Calculated properties

With ωB97M(2)//PBE0-D3(BJ), we obtain for the gas-phase reaction V(OEt)4 + NH3 → V(NH2)(OEt)3 + EtOH (remark: not checked against measurements) a reaction enthalpy at 298 K of 50.9 kJ/mol. With RPBE//PBE0-D3(BJ), we obtain for the gas-phase reaction CH2CHCCH → CHCCCH + H2 (remark: not checked against measurements) a reaction enthalpy at 298 K of 155.2 kJ/mol. With PW6B95-D3(BJ)//ωB97X-D3(BJ), we obtain for the gas-phase addition VOCl3 + N2H4 → V(NH2NH)(OH)Cl3 (remark: not checked against measurements) a reaction enthalpy at 298 K of 26.7 kJ/mol. Calculations on the bimolecular gas-phase abstraction step H + RhH(CO)4 → Rh(CO)4 + H2 with r2SCAN-D4//ωB97X-D3(BJ) (remark: the same calculation in ωB97M-V missed its lab check on transition metals' reaction enthalpies) yield a reaction enthalpy at 298 K of -150.2 kJ/mol. Calculations on the gas-phase reaction SiMe3(NHiPr) → SiHMe3 + HN=CMe2 with r2SCAN-D4//PBE0-D3(BJ) (remark: not checked against measurements) yield a reaction enthalpy at 298 K of 133.6 kJ/mol. Calculations on In(CH3)3 + Al(CH3)2Cl → In(CH3)2Cl + Al(CH3)3 (gas-phase ligand exchange) with PBE0-D3(BJ)//ωB97X-D3(BJ) (remark: not checked against measurements) yield a reaction enthalpy at 298 K of 8.4 kJ/mol. With PBE0-D3(BJ), we obtain for the gas-phase reaction SiBr3I → SiBr3 + I a reaction enthalpy at 298 K of 278.4 kJ/mol and a reaction entropy at 298 K and 1 bar of 141 J/(mol K). With r2SCAN-D4//PBE0-D3(BJ), we obtain for the gas-phase reaction Bi(NMe2)3 + NH3 → Bi(NH2)(NMe2)2 + HNMe2 (remark: not checked against measurements) a reaction enthalpy at 298 K of 3.4 kJ/mol. Calculations on the gas-phase reaction HfCp2Me2 + H2O → HfCp2Me(OH) + CH4 with ωB97M(2)//PBE0-D3(BJ) (remark: not checked against measurements) yield a reaction enthalpy at 298 K of -155.2 kJ/mol. Calculations on the gas-phase protolysis Ir(MeCp)(chd) + HI → Ir(chd)I + MeCpH (MeCpH: 1-methylcyclopentadiene, chd: 1,3-cyclohexadiene) with ωB97M-V//ωB97X-D3(BJ) (remark: this method missed its lab check on transition metals' reaction enthalpies) yield a reaction enthalpy at 298 K of 87.3 kJ/mol, a Gibbs energy of reaction at 100 °C and 1 bar of 68.7 kJ/mol, a Gibbs energy of reaction at 200 °C and 1 bar of 64.1 kJ/mol, a Gibbs energy of reaction at 300 °C and 1 bar of 59.7 kJ/mol and a Gibbs energy of reaction at 400 °C and 1 bar of 55.5 kJ/mol. With ωB97M-V//PBE0-D3(BJ), we obtain for the gas-phase reaction PtO2 → Pt + O2 (remark: not checked against measurements; unsure, as CCSD(T) disagrees; spin-orbit coupling is treated only roughly; a ground state's spin is unsure) a reaction enthalpy at 298 K of 229.8 kJ/mol. With optB88-vdW//PBE0-D3(BJ), we obtain for the gas-phase reaction TiCpCl3 → TiCl3 + Cp (remark: not checked against measurements) a reaction enthalpy at 298 K of 324.7 kJ/mol.